First-principles data

compound & case & functional & remark & result \\
\hline
β-Si3N4(0001) surface terminated with 6.0 NH2 and 6.0 NH per nm² & band of the N-H stretch of weakly hydrogen-bonded NH bonded to two Si (one mode per cell) at the reacting site after the step N-H* + Hf(OMe)4 → N-Hf(OMe)3* + MeOH, 1.5 nm² cell & rev-vdW-DF2 & the product may have lower forms & average bond length for the stretching mode 1.025 angstrom \\
hydroxylated α-cristobalite SiO2(101) (single silanols, 4.9 OH/nm²) & band of the antisymmetric C-H stretch of CH3 bonded to N (the higher in wavenumber of 2 such; 6 modes per cell) at the reacting site after the step Ge-O-H* + Hf(NMe2)4 → Ge-O-Hf(NMe2)3* + HNMe2 (earlier: GeCl4 binds at O-H and loses Cl as HCl, then H2O replaces the grafted group's Cl with OH, releasing HCl (three times)), 1.6 nm² cell & rev-vdW-DF2 & the product may have lower forms & average bond length for the stretching mode 1.103 angstrom \\
otherwise H-covered Si(110) & band of the Si-H stretch of SiH bonded to three Si (2 modes per cell) beside the reacting site before the step SiH2Cl2(g) → SiHCl2* + H* (at two bonded surface atoms (bare Si and bare Si)), 1.3 nm² cell & r²SCAN+rVV10 & - & average bond length for the stretching mode 1.496 angstrom; interatomic force constant along the bond axis, from the Cartesian Hessian 15.7 eV/Å² \\
hydroxylated alpha-Al2O3 (0001) carrying 15.3 × 10¹⁴ bridging OH/cm² & band of the O-H stretch of OH bonded to two Al (the higher in wavenumber of 2 such; 2 modes per cell) at the reacting site before the step O-H* + HfBr4 → O-HfBr3* + HBr, 1.4 nm² cell & PBEsol & - & average bond length for the stretching mode 0.968 angstrom \\